Task: estimate the r2SCAN+rVV10 result for Tl₃Er₃US₈ [R-3m, rhombohedral].
Answer: formation enthalpy -1.72 eV per atom

Q: What does DFT (r2SCAN) give for Cs₃CuF₆ [C2/m, monoclinic]?
A: The formation enthalpy is -2.55 eV per atom.

Task: estimate the r2SCAN+U result for Na2FeF6 [I4/mmm].
Answer: formation enthalpy -2.50 eV per atom

Task: estimate the DFT (r2SCAN) result for LuCuZrS4 [Imma].
Answer: formation enthalpy -1.68 eV per atom

Q: What does DFT (r2SCAN) give for CuHPO₄ [R-3, rhombohedral]?
A: The formation enthalpy is -1.65 eV per atom.

Task: estimate the DFT (r2SCAN) result for Na₂CeO₃ [C2/m, monoclinic].
Answer: formation enthalpy -2.67 eV per atom

Q: What does DFT (r2SCAN) give for K₄CuPu₃O₁₂ [Im-3m, cubic]?
A: The formation enthalpy is -2.32 eV per atom.

Q: What does DFT (r2SCAN) give for RhCuGa2 [Cmme]?
A: The formation enthalpy is -0.47 eV per atom.

Task: estimate the r2SCAN+rVV10 result for Cs₅Ga₃Se₇ [C2/m, monoclinic].
Answer: formation enthalpy -1.24 eV per atom

Q: What does DFT (r2SCAN) give for Lu3Pd2Ga9 [Immm]?
A: The formation enthalpy is -0.64 eV per atom.

Q: What does r2SCAN+U+rVV10 give for CsBiCo2Cl8 [R-3]?
A: The formation enthalpy is -1.28 eV per atom.

Q: What does r2SCAN+U give for alpha-Pu₂O₃?
A: The formation enthalpy is -3.51 eV per atom.
In the lab, Pu2O3 (phase not stated) shows a formation enthalpy of -1656 kJ/mol, or -3.4327 eV/atom (298.15 K).

Q: What does DFT (r2SCAN) give for Ni₂Pt [Pnma, orthorhombic]?
A: The formation enthalpy is -0.08 eV per atom.

Q: What does r2SCAN+rVV10 give for Cs₃TlCl₆ [P2₁/c, monoclinic]?
A: The formation enthalpy is -1.82 eV per atom.

Task: estimate the r2SCAN+rVV10 result for Rb₄YNp₃Se₈ [R-3m, rhombohedral].
Answer: formation enthalpy -1.86 eV per atom

Task: estimate the DFT (r2SCAN) result for Pt₂InSb [Pbcm, orthorhombic].
Answer: formation enthalpy -0.56 eV per atom